Q: What does transition-state theory on optB88-vdW//r2SCAN+rVV10 give for the reaction O-H* + HfI4 → O-HfI3* + HI on amorphous Ta2O5 with 4.7 OH per nm² (1.27 nm² cell, gas at 10 Pa) (remark: not checked against measurements; one patch of a glass that a learned potential made; the slab has a lower form)?
A: The Arrhenius activation energy of desorption of the gaseous product (250 °C) is 0.51 eV and the log10 of the rate constant of desorption of the gaseous product in s⁻¹ (250 °C) is 10.2.

Q: What does transition-state theory on ωB97M-V//r2SCAN+rVV10 give for the reaction O-H* + Hf(NMe2)4 → O-Hf(NMe2)3* + HNMe2 (Hf(NMe2)4 = tetrakis(dimethylamido)hafnium) at a full inhibitor layer of tris(dimethylamino)(methyl)silane (bound by SiMe(NMe2)3 + H* → SiC5H15N2* + C2H7N; 1.4 per nm²), less one molecule per cell, on amorphous SiO2 with 4.1 OH per nm² (1.45 nm² cell, gas at 10 Pa) (remark: not checked against measurements; an upper limit; one patch of a glass that a learned potential made; other bonds change too; the slab has a lower form; with estimated vibrations)?
A: The Arrhenius activation energy of desorption of the gaseous product (250 °C) is 0.79 eV and the log10 of the rate constant of desorption of the gaseous product in s⁻¹ (250 °C) is 9.2.

Task: estimate the transition-state theory on r2SCAN+rVV10 result for the reaction N-H* + Ru(EtCp)2 → N-Ru(EtCp)* + EtCpH (Ru(EtCp)2 = bis(ethylcyclopentadienyl)ruthenium) at a full inhibitor layer of butylamine (bound by BuNH2 → C4H11N*; 1.7 per nm²) on amorphous Si3N4 with 4.3 NH2 and 4.3 NH per nm² (1.16 nm² cell, gas at 10 Pa) (remark: not checked against measurements; its edge-sharing tetrahedra may be unusually reactive; one patch of a glass that a learned potential made; the slab has a lower form; with estimated vibrations).
Answer: Arrhenius activation energy of desorption of the gaseous product (250 °C) 0.84 eV, log10 of the prefactor of desorption of the gaseous product in s⁻¹ (250 °C) 18.4 and log10 of the rate constant of desorption of the gaseous product in s⁻¹ (250 °C) 10.3

Task: estimate the transition-state theory on r2SCAN+rVV10 result for the reaction O-H* + SiPh(OMe)3 → O-SiPh(OMe)2* + MeOH (SiPh(OMe)3 = trimethoxy(phenyl)silane) on amorphous HfO2 film surface with an areal OH density of 6.7/nm² (in-plane cell area 1.19 nm², pressure of the gas 10 Pa) (remark: not checked against measurements; one patch of a glass that a learned potential made).
Answer: Arrhenius activation energy of desorption of the gaseous product (250 °C) 0.56 eV, log10 of the prefactor of desorption of the gaseous product in s⁻¹ (250 °C) 16.5 and log10 of the rate constant of desorption of the gaseous product in s⁻¹ (250 °C) 11.1